r2SCAN on HSE06 geometries predicts that the Ga_As–O_As pair in zinc-blende gallium monoarsenide (charge 0, spin 1/2, about C1 symmetry, nucleus: As with 4 Ga at 2.44 to 2.60 Å, 3.8 Å from the atom with the most spin) has a quadrupole coupling eQVzz/h of ⁷⁵As of -16.6 MHz and a net spin on the atom (in its Voronoi cell) of 0.026 electrons.